At the HSE06 hybrid DFT level, the (110) surface plane of CrB-type YGe (d$_{slab}$ = 7.9 Å) shows a calculated bandgap of 0.00 eV. In experiments on bulk YGe (Cmcm), the band gap is 0 eV (metallic, no gap). At the r2SCAN meta-GGA level, Fe6CSi2 in P-62m shows a lattice parameter a of 6.130 Å and a unit-cell parameter c of 2.893 Å. According to DFT-LDA, the (110) surface of Cs2KRhCl6 in Fm-3m (14.9 Å film) has a conduction band minimum below the vacuum level of 4.27 eV. According to r2SCAN meta-GGA, the (110) surface plane of NbV$_{4}$W$_{5}$ intermetallic in P4/mmm, tetragonal (d$_{slab}$ = 8.7 Å) has a specific surface energy of 3.01 J/m2. According to r2SCAN meta-GGA, a neutral vacancy on the Al sublattice in Ag$_{2}$CuAl intermetallic in P2/m, monoclinic (32-atom host supercell, chemical potentials taken from the elemental phases) has a formation energy of 1.18 eV. At the HSE03 level, substitutional Ba on the Gd site (site 2 of 3) in Gd$_{3}$SbO$_{3}$ in C2/m, monoclinic (dopant: Ba, 16.7%) (remark: not the ground state) shows a total spin moment m$_{s}$ of the cell of 34.8 μ_B and a largest on-site spin moment of 6.927 μ_B. At the r2SCAN meta-GGA level, a neutral vacancy on the C sublattice (next to 6 V) in VTiCN in R3m, rhombohedral (32-atom host supercell, chemical potentials taken from the elemental phases) shows a formation energy of -0.09 eV. At the vdW-DF3-opt1 level, the (010) surface plane of zirconium telluride ZrTe$_{2}$ in C2/m, monoclinic (d$_{slab}$ = 5.8 Å) shows a mean density of states in a window of roughly ±0.2 eV centred on E$_{F}$ of 0.544 states/eV per atom. At the HSE06 hybrid DFT level, Sr2Bi2O2Te3 in C2/m shows a calculated minimum direct band gap of 1.653 eV. According to HSE12s, an ultrathin sheet of calcium manganese bromide Ca$_{2}$MnBr$_{6}$ in C2/m, monoclinic (2-layer stack) has a largest on-site spin moment of 4.718 μ_B. According to HISS, ordered Ge$_{0.9375}$Si$_{0.0625}$ in Cm, monoclinic has a calculated largest E$_{g}$ near the Fermi energy of 0.985 eV and a calculated energy gap between occupied and unoccupied states of 0.985 eV. According to SevenNet-l3i5 (machine-learned potential), substitutional Sn on the P site (next to 2 Al and 2 B) in Al$_{3}$BP$_{3}$As in Pmm2, orthorhombic (1/12 substitution) has a substitution energy of 1.42 eV. At the optPBE-vdW level, the (001) surface plane of scheelite-type LiBiF$_{4}$ (d$_{slab}$ = 11.2 Å) shows an ionisation energy of 8.03 eV. At the r2SCAN+D3(BJ) level, substitutional S on the Se site (site 2 of 4) in GaPSe$_{4}$ in P-1, triclinic (1/24 substitution) shows a calculated largest E$_{g}$ near the Fermi energy of 1.527 eV and a calculated energy gap between occupied and unoccupied states of 1.527 eV. At the r2SCAN meta-GGA level, substitutional Pb on the As site in La$_{2}$AsTe in R-3m, rhombohedral (dopant: Pb, 14.3%) shows a mean density of states in a window of roughly ±0.4 eV centred on E$_{F}$ of 0.403 states/eV per atom. According to DFT (PBEsol), Hf3Ru2Ni in P4/mmm has a C$_{33}$ of 275.0 GPa, a C$_{44}$ of 73.20 GPa, a polycrystalline Poisson's ratio ν (Hill average) of 0.321, a longitudinal sound velocity v$_{l}$ (polycrystalline) of 4.682 km/s, an aggregate shear-wave velocity V$_{S}$ of 2.406 km/s and a Debye characteristic temperature from elastic data of 317.0 K.